Calculations on a defect pair of a substitutional N impurity at the As site and a Ga-site vacancy in cubic AsGa (charge -3, C3v symmetry) with PBEsol at r2SCAN's lattice yield a mean N–Ga distance over 3 neighbors of the defect N atom in a 64-site cell with one k-point of 1.922 angstrom.